| crystal | symmetry | system | method | remark | result |
|---|---|---|---|---|---|
| W | Pm-3n | Cl migration by the interstitial mechanism, at the highest saddle for diffusion in three dimensions, Cl next to 5 W | r²SCAN | rough, from a coarse k-mesh | trace of the relaxation volume tensor 18.3 Å³ |
| AlN | F-43m, no. 216 | Sc_Al at the (111) intrinsic stacking fault, charge state 0 | r²SCAN (VASP) | - | ΔV<sub>rel</sub> at a site remote from the fault plane 7.7 Å³ |
| monoclinic ZrO<sub>2</sub> | P2<sub>1</sub>/c, no. 14 | germanium on the zirconium site next to tantalum on the zirconium site, most stable configuration of each charge state | HSE | not checked against measurements | relaxation volume in charge state +1 with the Fermi level at the valence band maximum -7.8 Å³; trace of the relaxation volume tensor for q = +1, E<sub>F</sub> at the CBM -8.4 Å³; rate of change of the formation energy with equibiaxial tensile strain in (001), charge +1, Fermi level at the top of the valence band 307 meV/%; formation energy change per unit tensile strain under [100] uniaxial stress, q = +1, E<sub>F</sub> at the valence band maximum 98 meV/% |
| InP | - | carbon on the phosphorus site next to a missing phosphorus atom, most stable configuration of each charge state | r²SCAN | - | relaxation volume in charge state +2 with the Fermi level at the valence band maximum 2.8 Å³; trace of the relaxation volume tensor for q = +2, E<sub>F</sub> at the CBM 30.2 Å³; min. slope of formation energy vs. (001) biaxial tensile strain across orientational variants of the defect, q = +2, E<sub>F</sub> = VBM -29 meV/%; biaxial strain coefficient of the defect formation energy ((001) plane, tensile positive), highest value over all orientations, charge state +2, Fermi energy at the valence-band edge -2 meV/%; strain derivative of the defect formation energy for uniaxial stress along [110] (tensile strain positive), charge state +2, E<sub>F</sub> at the VBM, minimum over defect orientations -27 meV/%; maximum strain derivative of the defect formation energy over orientations, uniaxial tension along [110], charge state +2, Fermi level at the VBM -1 meV/% |
| ferroelectric orthorhombic HfO<sub>2</sub> | - | scandium on the hafnium site next to silicon on the hafnium site, most stable configuration of each charge state | DD-r²SCAN | not checked against measurements | relaxation volume in charge state -1 with the Fermi level at the valence band maximum -1.8 Å³; trace of the relaxation volume tensor for q = -1, E<sub>F</sub> at the CBM -3.6 Å³; rate of change of the formation energy with equibiaxial tensile strain in (001), charge -1, Fermi level at the top of the valence band 64 meV/%; formation energy change per unit tensile strain under [100] uniaxial stress, q = -1, E<sub>F</sub> at the valence band maximum 30 meV/% |
| GaP | - | arsenic interstitial defect, at the global minimum of its migration energy profile | GGA-PBEsol | a rival form or path lies close; not checked against measurements | relaxation volume in charge state +1 with the Fermi level at the valence band maximum 26.9 Å³; trace of the relaxation volume tensor for q = +1, E<sub>F</sub> at the CBM 23.5 Å³ |
| zircon (ZrSiO<sub>4</sub>) | - | aluminum on the silicon site next to fluorine on the oxygen site, most stable configuration of each charge state | r²SCAN | not checked against measurements | relaxation volume of the defect with charge 0 4.2 Å³; slope of the defect formation energy versus biaxial strain in the (001) plane (tensile positive) for charge state 0 -27 meV/%; minimum ∂E<sub>form</sub>/∂ε over orientations, uniaxial tension along [100] with lateral relaxation, charge state 0 -40 meV/%; dE_f/dε for uniaxial stress ∥ [100] (ε > 0 in tension, q = 0, max. over orientations) 14 meV/% |
| wurtzite GaN | P63mc | Mg on Ga's site next to Si on Ga's site, in its lowest form at each charge | DD-r²SCAN | not checked against measurements | relaxation volume of the defect with charge 0 -2.6 Å³; slope of the defect formation energy versus biaxial strain in the (001) plane (tensile positive) for charge state 0 33 meV/%; minimum ∂E<sub>form</sub>/∂ε over orientations, uniaxial tension along [100] with lateral relaxation, charge state 0 0 meV/%; dE_f/dε for uniaxial stress ∥ [100] (ε > 0 in tension, q = 0, max. over orientations) 17 meV/% |
| anatase (TiO<sub>2</sub>) | - | aluminum on the titanium site next to yttrium on the titanium site, most stable configuration of each charge state | HSE | not checked against measurements | relaxation volume in charge state -2 with the Fermi level at the valence band maximum 12.7 Å³; trace of the relaxation volume tensor for q = -2, E<sub>F</sub> at the CBM 13.1 Å³; rate of change of the formation energy with equibiaxial tensile strain in (001), charge -2, Fermi level at the top of the valence band -212 meV/%; strain derivative of the defect formation energy for uniaxial stress along [100] (tensile strain positive), charge state -2, E<sub>F</sub> at the VBM, minimum over defect orientations -89 meV/%; maximum strain derivative of the defect formation energy over orientations, uniaxial tension along [100], charge state -2, Fermi level at the VBM -79 meV/% |
| GaSb | - | gallium antisite on the antimony site next to a missing antimony atom, most stable configuration of each charge state | DD-r²SCAN | not checked against measurements | relaxation volume in charge state -1 with the Fermi level at the valence band maximum -23.8 Å³; trace of the relaxation volume tensor for q = -1, E<sub>F</sub> at the CBM -47.0 Å³; min. slope of formation energy vs. (001) biaxial tensile strain across orientational variants of the defect, q = -1, E<sub>F</sub> = VBM 55 meV/%; biaxial strain coefficient of the defect formation energy ((001) plane, tensile positive), highest value over all orientations, charge state -1, Fermi energy at the valence-band edge 147 meV/%; strain derivative of the defect formation energy for uniaxial stress along [110] (tensile strain positive), charge state -1, E<sub>F</sub> at the VBM, minimum over defect orientations 11 meV/%; maximum strain derivative of the defect formation energy over orientations, uniaxial tension along [110], charge state -1, Fermi level at the VBM 132 meV/% |
| AlAs | - | gallium on the aluminum site next to a missing aluminum atom, at the global minimum of its migration energy profile | HSE | a rival form or path lies close; not checked against measurements | relaxation volume in charge state -3 with the Fermi level at the valence band maximum -9.3 Å³; trace of the relaxation volume tensor for q = -3, E<sub>F</sub> at the CBM 1.0 Å³ |
| 4H-SiC | - | boron on the carbon site next to vanadium on the silicon site, most stable configuration of each charge state | DD-r²SCAN | the pair may not be bound; not checked against measurements | relaxation volume in charge state -2 with the Fermi level at the valence band maximum 11.1 Å³; trace of the relaxation volume tensor for q = -2, E<sub>F</sub> at the CBM 10.1 Å³; rate of change of the formation energy with equibiaxial tensile strain in (001), charge -2, Fermi level at the top of the valence band -321 meV/%; formation energy change per unit tensile strain under [100] uniaxial stress, q = -2, E<sub>F</sub> at the valence band maximum -128 meV/% |
| Mo<sub>2</sub>C | Pbcn, no. 60 | O bound to the C vacancy, O at a site neighboring 6 Mo | r²SCAN | rough, from a coarse k-mesh | trace of the relaxation volume tensor 0.7 Å³ |
| cubic Sc<sub>2</sub>O<sub>3</sub> | - | manganese interstitial defect, at the global minimum of its migration energy profile | GGA-PBEsol | a rival form or path lies close; not checked against measurements | relaxation volume in charge state +3 with the Fermi level at the valence band maximum 9.8 Å³; trace of the relaxation volume tensor for q = +3, E<sub>F</sub> at the CBM 12.7 Å³ |
| sapphire (Al<sub>2</sub>O<sub>3</sub>) | - | tantalum interstitial defect, most stable configuration of each charge state | HSE | not checked against measurements | relaxation volume in charge state +3 with the Fermi level at the valence band maximum 26.0 Å³; trace of the relaxation volume tensor for q = +3, E<sub>F</sub> at the CBM 50.6 Å³; rate of change of the formation energy with equibiaxial tensile strain in (001), charge +3, Fermi level at the top of the valence band -302 meV/%; formation energy change per unit tensile strain under [100] uniaxial stress, q = +3, E<sub>F</sub> at the valence band maximum -106 meV/% |
| V | Im-3m | interstitial Cl, most stable site, Cl next to 6 V | r²SCAN | run without spin, though r2SCAN would give the crystal moments; rough, from a coarse k-mesh | trace of the relaxation volume tensor 17.1 Å³ |